Computed values

[PET-MAD-S 1.6 (machine-learned potential)] Hf4BC3 [Pm-3m]: lowest optical phonon at the zone centre (negative if imaginary) = 137.1 cm⁻¹
[SevenNet-0 (machine-learned potential)] HfPdCuIn [F-43m]: lowest optical phonon at the zone centre (negative if imaginary) = 81.94 cm⁻¹
[PBEsol] Ti5MoRh4 [P4/mmm]: lowest optical phonon at the zone centre (negative if imaginary) = 54.10 cm⁻¹
[MACE-MPA-0 (machine-learned potential)] Mg3Y4Fe2 [P2/m]: lowest optical phonon at the zone centre (negative if imaginary) = 69.59 cm⁻¹
[SevenNet-0 (machine-learned potential)] GdY3Ti4O12 [Pm] (remark: not the ground state): lowest optical phonon at the zone centre (negative if imaginary) = 71.53 cm⁻¹
[SevenNet-l3i5 (machine-learned potential)] HfTi2N [Cmmm]: lowest optical phonon at the zone centre (negative if imaginary) = 95.05 cm⁻¹
[PBEsol] Ru7Si2O12 [C2/c]: lowest optical phonon at the zone centre (negative if imaginary) = 12.99 cm⁻¹
[PBEsol] BaSr4La4 [I4/mmm]: lowest optical phonon at the zone centre (negative if imaginary) = 52.61 cm⁻¹
[BEEF-vdW] ScHfRuIn [P4mm]: lowest optical phonon at the zone centre (negative if imaginary) = 95.87 cm⁻¹
[LDA] Ca2CrO3Cl [P4/nmm]: lowest optical phonon at the zone centre (negative if imaginary) = 27.74 cm⁻¹
[PET-OMAD-S (machine-learned potential)] Ga5Sb2AsS3 [Pmm2]: lowest optical phonon at the zone centre (negative if imaginary) = 39.19 cm⁻¹
[PBEsol] TiTaNi2Al4 [Pmm2]: lowest optical phonon at the zone centre (negative if imaginary) = 69.69 cm⁻¹
[MACE-MPA-0 (machine-learned potential)] MgSnF6 [Fm-3m]: lowest optical phonon at the zone centre (negative if imaginary) = -37.76 cm⁻¹
[PBEsol] CoNi2Ga [P4/mmm], (001) biaxial strain, ε = -3%: lowest optical phonon at the zone centre (negative if imaginary) = 163.9 cm⁻¹
[SevenNet-0 (machine-learned potential)] MgLiCuSnSTe3 [P1]: lowest optical phonon at the zone centre (negative if imaginary) = 47.18 cm⁻¹
[PET-OMat-S (machine-learned potential)] Mg2ZnAl [Amm2]: lowest optical phonon at the zone centre (negative if imaginary) = 88.44 cm⁻¹